Calculated properties

* VNbO4 in P-4m2: GGA-PBEsol DOS near EF (about ±0.2 eV) 0.330 states/eV per atom, electron spin polarization in an energy window around EF 84.39 %
* CaSeO4 (calcium selenate) in P6222, on the lattice of CaSO4: HSE06@PBE computed bandgap 6.18 eV